Within r²SCAN, ordered Hf0.25Ti0.75O2 [C222, no. 21] (remark: without LO-TO splitting) is found to have a top optical phonon of 843 cm-1. Within MACE-MPA-0 (machine-learned potential), La2FeVO6 [P4/mmm, no. 123] (remark: without LO-TO splitting) is found to have a top optical phonon of 590 cm-1. Within optB86b-vdW, a 2D sheet of WSe2 (ε_biax = +4% in plane) (remark: without LO-TO splitting) is found to have a top optical phonon of 289 cm-1. ordered Ta0.5Nb0.5C [R-3m, no. 166] (biaxially strained by -1.5% in the (0001) plane) was studied in GGA-PBE (remark: without LO-TO splitting), where its top optical phonon equals 665 cm-1.